DFT results

Within PBEsol ΔSCF on r2SCAN+rVV10 geometries, a Cl atom (in AlCl2; bonded to Al; one of 2 alike) of reacted AlCl3 (split into AlCl2 (on O) and CH3Cl (with CH3 from the slab, with no bond to the surface)) on α-cristobalite SiO2(101) with 4.9 OCH3 per nm² (coverage 0.61 per nm²) (remark: not checked against measurements; other products may be lower) is found to have a ΔBE(Cl 2p3/2) vs. Cl bonded to Al in AlCl3(g) of -2.79 eV.